r2SCAN predicts that CaAg5F8 (space group I-4) has an elastic constant C16 of -1.7 GPa.

r2SCAN+rVV10 predicts that germanium ditelluride (space group C2/c) (remark: elastically unstable) has an elastic constant C11 of 30.8 GPa, an elastic constant C12 of 7.3 GPa, an elastic constant C13 of 19.8 GPa, an elastic constant C22 of 18.1 GPa, an elastic constant C23 of 3.6 GPa and an elastic constant C33 of 25.6 GPa.

r2SCAN gives NbCoRu2 (space group Amm2) an elastic constant C11 of 400 GPa, an elastic constant C12 of 153 GPa, an elastic constant C13 of 164 GPa, an elastic constant C22 of 367 GPa, an elastic constant C23 of 186 GPa and an elastic constant C33 of 392 GPa.

r2SCAN predicts that CaMo2O7 (space group P21) has an elastic constant C11 of 63.2 GPa, an elastic constant C12 of 12.2 GPa, an elastic constant C13 of 12.1 GPa, an elastic constant C22 of 51.6 GPa, an elastic constant C23 of -5.1 GPa and an elastic constant C33 of 61.1 GPa.

r2SCAN+rVV10 gives C12H14AgN3O3S (space group Pc) an elastic constant C44 of 8.9 GPa, an elastic constant C55 of 22.1 GPa, an elastic constant C66 of 7.4 GPa, an elastic constant C15 of 16.9 GPa, an elastic constant C25 of 2.6 GPa and an elastic constant C35 of 14.5 GPa.

r2SCAN gives Ba2 C4 N4 O4 (space group P-1) an elastic constant C44 of 14.9 GPa, an elastic constant C55 of 16.3 GPa, an elastic constant C66 of 31.1 GPa, an elastic constant C14 of -3.6 GPa, an elastic constant C15 of -5.9 GPa and an elastic constant C16 of 4.7 GPa.

r2SCAN gives Ag1 Au2 Ba8 Pd1 (space group P2/m) an elastic constant C44 of 8.5 GPa, an elastic constant C55 of 8.7 GPa, an elastic constant C66 of 7.0 GPa, an elastic constant C15 of 0.3 GPa, an elastic constant C25 of 0.4 GPa and an elastic constant C35 of 0.2 GPa.

r2SCAN predicts that Ca2 Ga5 Pd5 (space group Pmmm) has an elastic constant C44 of 33.7 GPa, an elastic constant C55 of 37.0 GPa and an elastic constant C66 of 39.4 GPa.